First-principles data

RPBE molecular dynamics run on bare monoclinic HfO2(-111), one impact of a neutral 5 eV O atom, incident along the normal, aimed at a point 0.1 Å from the highest Hf atom, on a line that passes 1.69 Å from O at the top and 0.10 Å from Hf 0.9 Å below the top, slab at 0 K (remark: not checked against measurements; one trajectory, not a mean) finished: depth of the lowest point of the O trajectory below the topmost target atom (negative above it) = -0.60 Å, greatest recoil energy of any of the slab's atoms = 1.49 eV